## monoclinic SnIn2YSe4 (space group P2/m), bismuth incorporated on the tin sublattice, substituted fraction x = 1/4
r²SCAN+SOC results
remark: doubtful: it includes the strain energy of another functional's geometry
substitutional energy: 0.07 eV

## tetragonal Pt12TaY3 (space group P4/mmm), neutral yttrium vacancy (site 2 of 2), 32-atom supercell, referenced to the pure elements
MACE-MPA-0 (machine-learned potential) results
defect formation energy: 4.96 eV

## MnFe2Ga (space group Immm), (010) surface, 4.0 Å film
PBEsol+DMFT results
largest local d moment surviving at long times in the paramagnet: 3.662 Bohr magnetons
max. instantaneous d moment: 3.792 Bohr magnetons

## monoclinic AuAg2Na3C6 (space group C2/m)
HSE06 results
cell volume per atom: 18.9 Å³/atom

## tetragonal Nb2TaC3 (100) surface (space group P4/nmm), 4.7 Å thick film
SG4 results
density of states within about 0.2 eV of the Fermi energy: 0.630 states/eV per atom

## rhombohedral AcKSeTe (space group R3m), neutral selenium on the tellurium site, 28-atom supercell, referenced to the pure elements
PBEsol results
defect formation energy: -0.64 eV

## YbBi2O4I (space group P4/mmm), N substituting for O, 1 in 16
HSE06 results
substitutional energy: 5.10 eV

## La3Ta2N6, (101) film, about 12 Å thick, with Sb for the outermost Ta
HSE06 results
calculated E_g: 0.00 eV

## HfTi5N5 (space group P-1), C substituting for N (site 1 of 3), 1 in 15
SevenNet-0 (machine-learned potential) results
substitutional energy: 1.78 eV

## rhombohedral CoTiSi4 (11-20) surface (space group R-3m), 3.6 Å thick film
HSEsol results
calculated E_g: 0.00 eV

## MoIr3Al2 (space group P4/mmm), (110) surface, 8.1 Å film
PBEsol results
density of states within about 0.2 eV of the Fermi energy: 0.690 states/eV per atom

## hexagonal SnO2 (space group P6_3/mmc)
HSE06 results
E_f: -1.30 eV per atom
experiment: SnO2 (rutile, P42/mnm): formation enthalpy -138.8 kcal/mol, or -2.006 eV/atom